Computed values

[r2SCAN] PtTi₆Te (space group Pm3̄): formation energy = -0.5 eV/atom
[r2SCAN+rVV10] PdNb₈ (space group Fmmm): formation energy = -0.1 eV/atom
[r2SCAN] InYLi₂ (space group Fm3̄m): formation energy = -0.4 eV/atom
[r2SCAN] Ru₃Th₂Li (space group R3̄m): formation energy = -0.2 eV/atom